{"compound": "the gas-phase dissociative ionization e⁻ + ZrCl4(C2H4) → ZrCl4 + C2H4⁺ + 2 e⁻", "method": "ωB97M-V//ωB97X-D3(BJ)", "remark": "not checked against measurements", "thermochemical threshold energy at 0 K [eV]": 10.45}
{"compound": "single Co adatom on suspended graphene with a tetravacancy made by removing one C atom and its three neighbours, each of its 6 edge atoms terminated by one H", "system": "at the transition state for passing through", "method": "r2SCAN+rVV10", "distance from the sheet's mid-plane [Å]": 0.60, "Bader charge of Co [e]": 0.69, "Hirshfeld moment of Co [μB]": 1.35, "net spin moment [μB]": 1, "shortest Co-C distance [Å]": 1.97, "deformation energy of the sheet [eV]": 0.76}
{"compound": "otherwise H-covered Si(110)", "system": "band of the Si-Si stretch of SiH2 bonded to two Si (mixed with the Si-Si stretch of SiH3 bonded to Si; motion of the slab's own bonds; one mode per cell) at the reacting site after the step Si2H6(g) → Si2H5* + H* (at two bonded surface atoms (bare Si and bare Si)), 1.3 nm² cell", "method": "GGA-PBEsol", "remark": "the product may have lower forms", "mean length of the stretching bonds [Å]": 2.358}
{"compound": "gas-phase abstraction Pt(CH3)2(cod) + Cl → Pt(CH2)(CH3)(cod) + HCl", "system": "cod: 1,5-cyclooctadiene", "method": "PBE0-D3(BJ)//ωB97X-D3(BJ)", "remark": "the same calculation in ωB97M-V missed its lab check on transition metals' reaction enthalpies", "reaction enthalpy at 298 K [kJ/mol]": -32.5}